Computed values

At the BEEF-vdW level, the (10-10) surface of Y3PtPd2Sn3 (P-62m) (19.3 Å film) shows a calculated band-gap energy of 0.00 eV.

According to PBEsol, a neutral vacancy on the La sublattice (V_La) in La₂Ir₃ZnGe₄ (No. 21) (30-atom cell) has a near-Fermi-level density of states (DOS, window half-width ≈ 0.4 eV) of 0.533 states/eV per atom.

At the HSE06 level, a (110)-oriented surface of Ta₅Mo₄Pt (No. 123) (4.6 Å film) shows a work function Φ of 4.58 eV.

At the WC level, Zn-site Ta (Ta_Zn) in chalcopyrite ZnGeAs₂ (1 in 8) (remark: doubtful: it includes the strain energy of another functional's geometry) shows a substitution energy of 2.35 eV.

At the optB86b-vdW level, a nanosheet of Hf₂TiSe₆ (No. 162) (1 layer) shows a calculated lowest direct bandgap of 0.601 eV.

According to r2SCAN+D3(BJ), a nanosheet of Hf₂PtSe₄Te₂ (No. 8) (1 layer) has a cleaving energy of 0.36 J/m2.

At the rMS-RPBEl level, the (001) surface of La3GeS2 (Immm) (6.3 Å film) shows a work function Φ of 1.98 eV.

At the r2SCAN+rVV10 level, Sc₃RhCu₂Al₃ (No. 189) shows a near-Fermi-level density of states (DOS, window half-width ≈ 0.4 eV) of 0.665 states/eV per atom.

According to HSE06, a (010)-oriented surface of CuCd₂GaS₄ (No. 8) (3.9 Å film) has a calculated lowest direct bandgap of 2.675 eV.

According to PBEsol, Zr-site Ti (Ti_Zr) (13-fold site) in Zr₆Sn₂O (No. 128) (1 in 24) has a near-Fermi-level density of states (DOS, window half-width ≈ 0.4 eV) of 0.735 states/eV per atom.

At the vdW-DF-cx level, Rh₄Al (No. 87) (remark: doubtful: it includes the strain energy of another functional's geometry) shows a formation enthalpy of -0.37 eV atom⁻¹.

According to N12, a (100)-oriented surface of MnCoNi₂ (No. 139) (3.5 Å film) has a net spin moment of 1.69 μ_B/atom.

At the r2SCAN level, Sr₂Au₄Ge₃As (No. 115) shows a near-Fermi-level density of states (DOS, window half-width ≈ 0.4 eV) of 0.363 states/eV per atom.

According to MS1, a neutral vacancy on the vanadium sublattice (v_V) in LaV₂Si₂C (No. 123) (24-atom cell) (remark: doubtful: the cells may be in different spin or electronic states, so their differences needn't come from the stated change) has a near-Fermi-level density of states (DOS, window half-width ≈ 0.4 eV) of 0.412 states/eV per atom.

At the r2SCAN+rVV10 level, Nb-site Li (Li_Nb) in Nb₃Rh (No. 223) (1 in 24) shows a near-Fermi-level density of states (DOS, window half-width ≈ 0.4 eV) of 0.759 states/eV per atom.

According to WC, Zn substituting for Al (site 1 of 2) in AlH3 (Cmcm) (1 in 18) (remark: doubtful: it includes the strain energy of another functional's geometry) has a substitution energy of 2.70 eV.

At the rVV10 level, a neutral interstitial He atom (Heᵢ) in ZrIBr₂ (No. 63) (32-atom cell) (remark: doubtful: the cells may differ in a second way, such as a distortion that only some of them made, so their differences needn't come from the stated change) shows a near-Fermi-level density of states (DOS, window half-width ≈ 0.4 eV) of 0.626 states/eV per atom.

According to r2SCAN, the (100) surface of Hg3ZnTe4 (I-42m) (16.0 Å film) has a surface formation energy of 0.39 J/m2.

According to r2SCAN, the (100) surface of TaRuRhGa (I-4m2) (4.1 Å film) has a surface formation energy of 2.40 J/m2.

According to r2SCAN, VFePtPd (No. 119) (remark: doubtful) has a near-Fermi-level density of states (DOS, window half-width ≈ 0.4 eV) of 0.715 states/eV per atom, a spin polarization P close to the Fermi level of -61.38 % and a maximum local spin moment of 3.117 Bohr magnetons.

According to r2SCAN, a (110)-oriented surface of NbCrN (No. 129) (6.4 Å film) has an average nearest-neighbor distance ⟨dNN⟩ of 2.040 Å, a film thickness measured between the outermost atomic centers of 4.570 Å and a shortest interatomic distance d_min of 1.990 Å.

At the r2SCAN level, a neutral Cl-on-Ni antisite (Cl_Ni) in Fr₂NiCl₆ (No. 225) (36-atom cell) shows a mean outward NN displacement Δr around the defect of 0.210 Å and a maximum atomic displacement in the host lattice of 0.210 Å.

At the LDA level, the (100) surface of La5PSb4 (I4/mmm) (9.0 Å film) (remark: doubtful: it includes the strain energy of another functional's geometry) shows a surface formation energy of 1.07 J/m2.

According to PBEsol, a (010)-oriented surface of Hf₂N₂O (No. 11) (6.8 Å film) has a surface formation energy of 1.70 J/m2.

According to LDA, a (100)-oriented surface of NaAuO₂ (No. 63) (9.0 Å film) has an IP of 4.86 eV.

According to optB88-vdW, NaH₃O₂ (No. 61) has a calculated lowest direct bandgap of 4.553 eV.

According to vdW-DF-cx, a (100)-oriented surface of CsVSe₂ (No. 15) (10.5 Å film) has a net spin moment of 0.38 μ_B/atom.

At the HSE06 level, a neutral Zr vacancy in ZrTi2N3 (P-3m1) (48-atom cell) shows a near-Fermi-level density of states (DOS, window half-width ≈ 0.4 eV) of 0.292 states/eV per atom.

At the rVV10 level, a nanosheet of Sb₂SSeTe (No. 12) (2 layers) shows a cleaving energy of 0.39 J/m2.

According to MS1, CaAsP2 (P-1) has a formation enthalpy of -0.65 eV atom⁻¹.

According to r2SCAN, ScPd₅As (No. 123) has a near-Fermi-level density of states (DOS, window half-width ≈ 0.4 eV) of 0.241 states/eV per atom.

According to r2SCAN+D3(BJ)-ATM, a (0001)-oriented surface of RbMo₃Se₃ (No. 176) (8.9 Å film) has an IP of 4.49 eV.